DFT results

α-cristobalite SiO2(101) with 4.9 single silanols per nm², surface O atom (bonded to H and Si, and to Ru of the adsorbate; level with the adsorbate-free surface's top heavy atom) beside the adsorbed product of the step O-Ru(C5H5)(CO)2* + H2O → O-Ru(OH)(CO)2* + CpH (earlier: RuCpEt(CO)2 binds at O-H and loses Et as C2H6), coverage 0.61 per nm²; r2SCAN on r2SCAN+rVV10 geometries (remark: the product may have lower forms); initial-state Bader charge of O (no core hole) -1.40 e; O Bader charge (core-hole state, incl. hole charge) -0.87 e
α-Al2O3 in R-3c, Y on Al's site, charge 0; r2SCAN; average net Bader charge of 3 oxygen atoms at a distance of 2.1 Å from the defect centre -1.60 e; average net Bader charge of 3 oxygen atoms at a distance of 2.3 Å from the defect centre -1.63 e; average net Bader charge of 4 aluminum atoms at a distance of 2.9 Å from the defect centre 2.51 e; average net Bader charge of 5 oxygen atoms at a distance of 3.1 Å from the defect centre -1.68 e; average net Bader charge of 2 oxygen atoms at a distance of 4.2 Å from the defect centre -1.67 e
monoclinic HfO2(010) between W(110) electrodes, O atom (bonded to 3 W at 2.05 to 2.19 Å and 1 Hf at 2.06 Å; 1.3 Å outside the electrode's outer plane) in a stack; r2SCAN (remark: one small model of the interface); ground-state atoms-in-molecules (AIM) charge on O -1.29 e
hydroxylated monoclinic HfO2(-111), with 2.3 terminal OH and 2.3 bridging OH per nm², surface O atom (bonded to H and 3 Hf; 1.1 Å below the adsorbate-free surface's top heavy atom) beside intact adsorbed acetylacetone (enol), coverage 0.76 per nm²; r2SCAN on r2SCAN+rVV10 geometries (remark: at best metastable, as a reacted form is lower; a bond of the surface opens); initial-state Bader charge of O (no core hole) -1.36 e; O Bader charge (core-hole state, incl. hole charge) -1.02 e
(110) surface of molybdenum with a 2×1 superstructure of oxygen in threefold hollows at half-monolayer coverage, surface O atom (bonded to 3 Mo, and to Hf of the adsorbate; 0.1 Å above the adsorbate-free surface's top heavy atom; one of 2 alike) beside intact adsorbed Hf(NMe2)4, 0.89 nm⁻² coverage; r2SCAN on r2SCAN+rVV10 geometries (remark: partly dissociated, with a bond stretched by over 18%; at best metastable, as a reacted form is lower); initial-state Bader charge of O (no core hole) -1.21 e; O Bader charge (core-hole state, incl. hole charge) -0.80 e
InGaZnO4 in P2/m, no. 10, indium vacancy adjacent to a gallium-on-zinc antisite defect, row-ordered Ga/Zn, charge state -2, at the In site coordinated by 6 O (2.15–2.21 Å); r2SCAN; Bader charge of one O atom 1.2 Å from the defect center -1.28 e; Bader charge of one Ga atom 1.8 Å from the defect center 1.91 e; Bader charge of one O atom 2.0 Å from the defect center -1.30 e; average net Bader charge of 2 oxygen atoms at a distance of 2.8 Å from the defect centre -1.28 e; Bader charge of one In atom 2.9 Å from the defect center 1.94 e; average net Bader charge of 2 oxygen atoms at a distance of 3.1 Å from the defect centre -1.31 e